First-principles data

r2SCAN+rVV10 run on trigonal O9 Ru1 Sr3 Ti2 in #164, substitutional Rb on the Sr site (site 2 of 2), 1 in 6 finished: substitution energy = 3.7 eV
HSE run on Fe5Pt5Pd2, (100) film, about 12 Å thick (on the ordered crystal's own axes), with Mn for the outermost Fe finished: density of states within about 0.2 eV of the Fermi level = 0.436 states/eV per atom, spin polarisation near the Fermi level = -35.09 %, largest spin moment on one atom = 4.355 μB